Simulation summary

According to PBEsol0, ordered Sc0.5Ga0.5N (P-3m1, No. 164) (cell parameters taken from ScAlN2) has a theoretical band gap of 2.07 eV. At the HISS level, InSnSb2 (Cmmm, No. 65) (cell parameters taken from AuSnSb2) shows a theoretical band gap of 0.00 eV. According to DFT-LDA, InGaSb2Se2Te4 (Pm) has a theoretical band gap of 0.00 eV. As measured, TaRh (phase not stated) has a band gap of 0 eV (a metal, no gap). According to DFT (PBEsol), TaRh (P4/nmm, No. 129) has a theoretical band gap of 0.00 eV. At the evGW0@r²SCAN level, CdMg2S2Se (R3m, No. 160) (under 2 GPa) shows a theoretical band gap of 3.22 eV. According to HSE06 hybrid DFT, Sr3SSe2 (Immm, No. 71) has a theoretical band gap of 3.16 eV. At the HSE06 hybrid DFT level, AlSc4Zr (P4/mmm, No. 123) shows a theoretical band gap of 0.00 eV. According to r²SCAN+D3(BJ)-ATM, LaLuCu2O2S2 (P4mm, No. 99) has a theoretical band gap of 1.76 eV. At the DSH level, K3TaSeTe3 (R3m, No. 160) shows a theoretical band gap of 2.71 eV. According to DFT-LDA, LaCu2SnGe (I4mm, No. 107) has a theoretical band gap of 0.00 eV. According to GW (G₀W₀@HSE06), Ba2CdB2O6 (C2/m, No. 12) (+1% uniaxial strain parallel to [010]) has a theoretical band gap of 5.90 eV. At the PBE0 level, ordered Mg0.5Zn0.5S0.75Te0.25 (P3m1, No. 156) shows a theoretical band gap of 1.80 eV. Experimentally, unstrained BeTe (F-43m) has a band gap of 2.8 eV (indirect). At the HSE06 hybrid DFT level, B3 BeTe ([110]–[001] shear strain: +2.25%) shows a theoretical band gap of 2.60 eV. According to DFT-LDA, CrTiSi3C5 (P3m1) (+1% biaxial strain in the (0001) plane) has a theoretical band gap of 0.00 eV. At the DFT (PBEsol) level, TlPF6 (R-3m, No. 166) shows a theoretical band gap of 6.04 eV. According to HSE06 hybrid DFT, delta-Al3Ni2 (-3% [11-20] uniaxial strain, lateral dimensions fixed) has a theoretical band gap of 0.00 eV.